Computed values

[Mg(NO₃)(OH)(H₂O)₄](aq), octahedral, singlet, ligand bound by 1 O; ligand, in any protonation state: nitrate by B3LYP-D4/C-PCM with 12 explicit outer waters -> mean bond length from Mg to the ligand's O 2.161 Å, mean bond length from Mg to hydroxide 2.015 Å, mean bond length from Mg to water 2.115 Å, number of hydrogen bonds donated to the outer waters 7, number of hydrogen bonds accepted from the outer waters 5